DFT results

largely disordered Ba on amorphous HfO2 with 2 O/nm² between them was studied in r²SCAN (remark: a learned potential made the glass), where its separated-electrode WF equals 2.474 eV and its work of separation W_sep without relaxation equals 2.887 J/m^2.
the largely disordered AuTl–ZrO2 interface, with 4.5 O/nm² at the interface was studied in r²SCAN (remark: a learned potential made the glass), where its separated-electrode WF equals 4.555 eV.